Calculated properties

1. reaction Co(Me-amd)2* → Co(CH3NC(CH3)NCH2)(Me-amd)* + H* on Co/Si-terminated CoSi(100), Me-amd: N,N'-dimethylacetamidinate: r2SCAN+rVV10//rev-vdW-DF2 (remark: the same calculation in rev-vdW-DF2 missed its lab check; the energy of spin polarization is rev-vdW-DF2's; may be bound too weakly, as this method favours another spin; the barrier may be too low, as DFT didn't follow the whole path; the slab's lower magnetic state isn't used) reaction barrier measured from the adsorbed reactant 0.68 eV, transition-state energy referenced to the vapor-phase reactant -4.30 eV
2. hafnium oxide in P2₁/c, baddeleyite cell with a < b < c and monoclinic angle 100°, under isotropic tensile stress: r²SCAN lowest phonon frequency at 3% mean linear strain (small-supercell wavevectors, translational modes excluded, negative if imaginary) 2.26 THz
3. amorphous In-Ga-Zn oxide (In:Ga:Zn = 1:3:2), Ga atom (bonded to 5 O at 1.85 to 2.11 Å), defect-free, quenched sample 3: HSE06 on r2SCAN geometries (remark: such values missed their lab check; a learned potential made the glass; the sign means little, as η is near 1) ⁷¹Ga C_Q 15.2 MHz
4. H₂O molecule adsorbed on the bare (001) facet of W₂N in the tetragonal β-Mo₂N structure, undissociated, 0.68 molecules/nm²: rev-vdW-DF2 (remark: the surface is metastable, as it has a lower form) d_min(O_ads-W_surf) 2.25 angstrom
5. bcc tantalum, diffusion of interstitial O, path: the lowest for long-range travel: RPBE (remark: the same calculation in PBEsol missed its lab check) ΔP_min, lowest principal value of the transition-state elastic dipole tensor less the orientational average of the ground-state one (P > 0 for expansion) 2.1 eV, intermediate principal component of the activation elastic dipole, saddle point minus orientation-averaged ground state (positive if it expands the crystal) 4.4 eV, largest principal value of the saddle-point elastic dipole tensor relative to the orientationally averaged ground-state dipole tensor (positive for lattice expansion) 4.4 eV
6. the gas-phase reaction ReCl2 → ReCl + Cl: a collision-limit estimate on CCSD(T)//PBE0-D3(BJ) (remark: not checked against measurements; a ground state's spin is unsure) log10 of an upper bound on the high-pressure rate constant in s⁻¹ at 200 °C -32.9, log10 of an upper bound on the high-pressure rate constant in s⁻¹ at 300 °C -24.3, log10 of an upper bound on the high-pressure rate constant in s⁻¹ at 400 °C -18.2
7. reaction Al(CH₃)₃Cl* + RuCl₃* → Al(CH₃)₂Cl* + Ru(CH₃)Cl₃* on the Al-terminated RuAl(100) surface: harmonic transition-state theory on optB88-vdW//rev-vdW-DF2 (remark: the same calculation in rev-vdW-DF2 missed its lab check on barriers; an adsorbate has partly split; a bond is so stretched that an adsorbate may be little more than its pieces; close to its periodic image, so may depend on the cell's size; the barrier may be far too high, as the path may not begin at the reactant's lowest pose; only an estimate, as no saddle converged) log10 k_fwd (s⁻¹ per site, unit coverages) at 200 °C -0.3, log10 k_fwd (s⁻¹ per site, unit coverages) at 300 °C 1.7, log10 k_fwd (s⁻¹ per site, unit coverages) at 400 °C 3.2
8. film of HfO₂ on SiO₂-covered Si(001), Si atom (bonded to 1 P at 2.27 Å and 3 Si at 2.32 to 2.35 Å; bonded to the added P; 2.0 Å into the Si from the Si/SiO2 interface at the channel's upper face) at a Si dangling bond (backed by two Si and one O) with P in place of the Si (charge 0; 0.5 Å into the Si from the Si/SiO2 interface at the channel's upper face) in a stack: r2SCAN ΔSCF on HSE06 geometries (remark: atoms' shifts narrowly missed their lab check; one small model of the interface; the frozen core made Si's shifts 12% too large in test molecules) E_B(Si 2p, with defect) − E_B(Si 2p, same atom without defect) 0.32 eV
9. gaseous [MoCl5]2: PBE0-D3(BJ) (remark: a ground state's spin is unsure) broken-symmetry (BS) singlet energy referenced to the triplet 0.8 kJ/mol
10. surface reaction MoBr₄(ads) → MoBr₃(ads) + Br(ads) on the Mo/N-terminated (001) plane of β-Mo₂N: harmonic transition-state theory on rev-vdW-DF2 (remark: this method missed its lab check on barriers; it probably has a faster way to split; a reactant or product has no intact minimum) log10 k_fwd (s⁻¹) at 200 °C 8.0, log10 k_fwd (s⁻¹) at 300 °C 8.9, log10 k_fwd (s⁻¹) at 400 °C 9.5, log10 of the reaction probability per incident gas molecule at 300 °C 0.0
11. clean Si(100)-p(2×2) surface with asymmetric dimers, C atom (bonded to H, 2 C and Pt) of intact adsorbed Pt(MeCp)Me3, coverage 0.85 × 10¹⁴ cm⁻²: r2SCAN+rVV10 (remark: partly dissociated, with a bond stretched by over 18%; at best metastable, as a reacted form is lower) interatomic distance between bonded C and H atoms 1.11 angstrom, lower end of the C–C bond-length range 1.37 angstrom, longest C–C bond length 1.50 angstrom, interatomic distance between bonded C and Pt atoms 2.44 angstrom, z − z(top heavy atom of the adsorbate-free surface) 2.3 angstrom
12. wurtzite ZnO with Sn on 4.17% of the cation sites and compensating vacancies on 4.17% of the cation sites, stress-free, one quasi-random Zn44Sn2O48 cell: r2SCAN+rVV10 (remark: not checked against measurements) square of the thickness-mode electromechanical coupling factor k_t 16.1 %
13. amorphous multicomponent oxide with In, Ga and Zn cations in a mole ratio of 1:1:2, O atom (bonded to 1 In, 1 Ga and 1 Zn; 3.76 Å from the defect) at interstitial H (charge -1; as a hydroxyl; nearest metals In at 2.5 Å, In at 2.6 Å, In at 2.8 Å, Zn at 2.8 Å and Ga at 3.0 Å): r²SCAN (remark: not checked against measurements; a learned potential made the glass; metals trap two of the electrons, and in HSE06 such forms are almost never as stable as charge +1; includes a lasting rearrangement of the glass; without the cell's charged background, about 0.2 eV higher per unit of positive charge; with the core hole its sign may differ) initial-state O 1s core-level binding energy shift relative to the O average in the defect-free film -0.34 eV, initial-state contribution to the O 1s binding energy shift, referenced to the same atom with no defect present 0.09 eV
14. zinc-blende SiGe, point defect Fᵢ, an ordered alloy, charge 0, spin 1/2, about Cs symmetry, nucleus: Si with 4 Ge at 2.36 to 2.40 Å, 2.36 Å from the atom with the most spin, mean of 3 alike: r2SCAN on HSE06 geometries (remark: this charge is never the stable one) Voronoi atomic spin population ρ 0.048 electrons
15. one Si atom filling a monovacancy 5.4 Å beneath the Cu(100) surface: rev-vdW-DF2 vertical position of Si above the clean surface's outermost atoms -5.35 angstrom, distance of Si from the ideal lattice position 0.01 angstrom, distance between Si and the closest Cu atom 2.55 angstrom, Bader charge on Si 0.14 e, maximum relaxation distance of any host atom 0.05 angstrom
16. amorphous Si₃N₄, surface groups: 4.3 NH₂/nm² + 4.3 NH/nm², reaction N-H* + Ru(EtCp)2 → N-Ru(EtCp)* + EtCpH (Ru(EtCp)2 = bis(ethylcyclopentadienyl)ruthenium) at a full inhibitor layer of pivalic acid (bound by tBuCOOH + NH2* → C5H9O2* + NH3; 3.4 per nm²), lateral cell area: 1.16 nm²: rev-vdW-DF2//r2SCAN+rVV10 (remark: not checked against measurements; a structure isn't fully relaxed; from a constrained structure, not a true saddle; its edge-sharing tetrahedra may be unusually reactive; one patch of a glass that a learned potential made; the slab has a lower form) transition-state energy referenced to the reactants at infinite separation 9.30 eV, E_a from the adsorbed state 9.88 eV, ΔE_TS = E_TS(with inhibitor) − E_TS(without inhibitor), best site on each surface 7.68 eV